{"formula": "amorphous HfO₂ with 6.7 F/nm²", "case": "reaction HfBr3* + F* + SiBr4(g) → HfBr4* + SiFBr3(g) at a top Hf atom (originally bonded to 5 F and 1 O), lateral cell area of 1.19 nm²", "xc": "HSE06-D3(BJ)//r2SCAN+rVV10", "remark": "not checked against measurements; a state may be metastable; one patch of a glass that a learned potential made; the surface is metastable, as it has a lower form", "reaction energy of the ligand uptake step [eV]": -0.44}
{"formula": "amorphous Al₂O₃ with 7.2 F/nm²", "case": "reaction Al* + F* + Zn(C2H5)2(g) → Al(C2H5)* + ZnF(C2H5)(g) at a top Al atom (originally bonded to 2 O and 2 F), lateral cell area of 1.11 nm²", "xc": "HSE06-D3(BJ)//r2SCAN+rVV10", "remark": "not checked against measurements; one patch of a glass that a learned potential made; the surface is metastable, as it has a lower form", "reaction energy of the ligand uptake step [eV]": 0.57}
{"formula": "HfF₄(100) slab", "case": "reaction Hf(acac)* + F* + Sn(acac)2(g) → Hf(acac)2* + SnF(acac)(g) at a top Hf atom (originally bonded to 6 F), lateral cell area of 1.52 nm²", "xc": "ωB97M-V//r2SCAN+rVV10", "remark": "not checked against measurements; a state may be metastable", "reaction energy of the ligand uptake step [eV]": -0.45}
{"formula": "α-AlF₃ (112̄0) surface", "case": "reaction AlCl2* + F* + SiCl4(g) → AlCl3* + SiFCl3(g) at a top Al atom (originally bonded to 5 F), lateral cell area of 1.39 nm²", "xc": "rev-vdW-DF2//r2SCAN+rVV10", "remark": "not checked against measurements; a state may be metastable", "reaction energy of the ligand uptake step [eV]": 0.48}
{"formula": "β-ZrF4(-111)", "case": "reaction Zr(CH3)* + F* + Al(CH3)3(g) → Zr(CH3)2* + AlF(CH3)2(g) at a top Zr atom (originally bonded to 6 F), 1.80 nm² cell", "xc": "r2SCAN+rVV10", "remark": "not checked against measurements", "reaction energy of the ligand uptake step [eV]": 0.77}